| formula | space group | functional | mean spins with what they induce (Ni) [μB] |
|---|---|---|---|
| K₃NiPd₃O₈ (potassium nickel palladium oxide) | C2/m | r2SCAN+U | 2 |